DFT results

Formula  Space group  Case  Method  Remark  Result
zinc-blende GeSi  F-43m  Er on Si's site  r2SCAN meta-GGA  -  shortest Er–Ge bond length, q = +1 2.67 Å; Δr(Er) from the lattice site, q = +1 1.02 Å; shortest Er–Ge bond length, q = 0 2.68 Å; Δr(Er) from the lattice site, q = 0 0.96 Å; shortest Er–Ge bond length, q = -1 2.72 Å; Δr(Er) from the lattice site, q = -1 1.03 Å
single Rh adatom at a B-type step on Rh(111) with 50% Ru in the edge row, at every other site  -  -  transition-state theory on r²SCAN+rVV10 with PBEsol's prefactor  this method missed its lab check on barriers; the program warned about an electronic state; the slab's magnetism may be an artefact; the added element's arrangement is assumed  edge-diffusion jump rate per path along the base of the step at 25 °C 2.2 s⁻¹; edge-diffusion jump rate per path along the base of the step at 100 °C 550 s⁻¹; edge-diffusion jump rate per path along the base of the step at 250 °C 290000 s⁻¹; edge-diffusion jump rate per path along the base of the step at 400 °C 9.3e+06 s⁻¹